Simulation summary

PBEsol on r2SCAN+rVV10 geometries run on T-phase (P42/nmc) HfO₂ (101) film with 6 layers of metal ions and vacuum on both sides, indexed on a 3.6 × 3.6 × 5.2 Å cell, bare, doped with 1 La for Hf and 1 F for O per 45 Å² cell, dopants in the second cation layer (remark: the same calculation in r2SCAN+rVV10 missed its lab check; the doped film is only metastable; the doped film is only metastable with the dopants in the middle) finished: relative energy of La at this site vs. the film center (negative if more stable here) = -0.510 eV per La